Computed values

formula  symmetry  system  functional  remark  result
RhNi5In3Sn3  Pmm2  -  HISS  -  average DOS within approximately ±0.4 eV of the Fermi level 0.327 states/eV per atom
TiRuRhAl  F-43m  -  optB88-vdW  -  average DOS within approximately ±0.4 eV of the Fermi level 0.152 states/eV per atom
L12 Au3Cu  -  -  LDA (VWN)  -  average DOS within approximately ±0.4 eV of the Fermi level 0.298 states/eV per atom
MnPdP  P31m  neutral V_{P} (9-fold site), 27-atom simulation cell  SCAN+rVV10  -  average DOS within approximately ±0.4 eV of the Fermi level 0.520 states/eV per atom; DOS spin polarization near EF -11.10 %; net spin magnetic moment per cell 28.86 μ_B; max. atomic spin moment ms 3.405 μ_B
La2HfRh4Ge3  P-4m2  neutral Hf_{i}, 30-atom simulation cell  HSEsol  -  average DOS within approximately ±0.4 eV of the Fermi level 0.412 states/eV per atom
RuAl6  Cmcm  Cr_{Ru}, 1 out of 4  r²SCAN+rVV10  -  average DOS within approximately ±0.4 eV of the Fermi level 0.261 states/eV per atom
Ta3NbV2C6  P3m1  -  PBEsol  -  average DOS within approximately ±0.4 eV of the Fermi level 0.398 states/eV per atom
Sc3GaCN  P-3m1  -  PBEsol  -  average DOS within approximately ±0.4 eV of the Fermi level 0.608 states/eV per atom
L12 Fe3Pt  -  Sb_{Fe}, 1 out of 24  vdW-DF2  doubtful: the cells may differ in a second way, such as a distortion that only some of them made, so their differences needn't come from the stated change  average DOS within approximately ±0.4 eV of the Fermi level 1.182 states/eV per atom; DOS spin polarization near EF -34.56 %; net spin magnetic moment per cell 61.2 μ_B; max. atomic spin moment ms 2.693 μ_B
La4YSe5  I4/mmm  P substituting for Se (next to 6 La), 1 in 25  mBEEF  -  average DOS within approximately ±0.4 eV of the Fermi level 0.598 states/eV per atom
ZrNb2Si2C5  P3m1  P substituting for C (next to 3 Nb and 1 Si), 1 in 20  PBEsol  -  average DOS within approximately ±0.4 eV of the Fermi level 0.282 states/eV per atom
Zr2PtAu3  P4mm  -  PBEsol  -  average DOS within approximately ±0.4 eV of the Fermi level 0.401 states/eV per atom
Y6AsBi5  C2/m  -  TM  -  average DOS within approximately ±0.4 eV of the Fermi level 0.177 states/eV per atom
Nb7Mo5  Cmmm  neutral N_{i}, 24-atom simulation cell  r2SCAN  -  average DOS within approximately ±0.4 eV of the Fermi level 0.643 states/eV per atom
V4CuAgGa2  Pm  -  rev-vdW-DF2  -  average DOS within approximately ±0.4 eV of the Fermi level 0.744 states/eV per atom
Ta3Te2Se4  Cm  -  r2SCAN  -  average DOS within approximately ±0.4 eV of the Fermi level 0.352 states/eV per atom
L12 TaCo3  -  Cu_{Ta}, 1 out of 8  N12  -  average DOS within approximately ±0.4 eV of the Fermi level 1.227 states/eV per atom; DOS spin polarization near EF -35.85 %; net spin magnetic moment per cell 15.89 μ_B; max. atomic spin moment ms 0.896 μ_B
Ti4CuBi2  C2/c  -  HSE06  -  average DOS within approximately ±0.4 eV of the Fermi level 0.819 states/eV per atom
HfPd  Cmcm  Pt_{Pd}, 1 out of 12  AM05  -  average DOS within approximately ±0.4 eV of the Fermi level 0.693 states/eV per atom
Ta4WRu3  I4/mmm  -  HSE06  -  average DOS within approximately ±0.4 eV of the Fermi level 0.577 states/eV per atom
Y5Ru4Ga  P4/mmm  neutral Y vacancy (8-fold site), 40-atom cell  PBEsol  -  average DOS within approximately ±0.4 eV of the Fermi level 0.859 states/eV per atom
WRu3Ge2  P4/mmm  -  PBEsol  -  average DOS within approximately ±0.4 eV of the Fermi level 0.497 states/eV per atom
MgYPd2  P4/mmm  Pb_{Mg}, 1 out of 8  r²SCAN+SOC  -  average DOS within approximately ±0.4 eV of the Fermi level 0.409 states/eV per atom
Ti5CN4  I4/mmm  neutral V_{N} (site 2 of 2), 50-atom simulation cell  LDA  -  average DOS within approximately ±0.4 eV of the Fermi level 0.388 states/eV per atom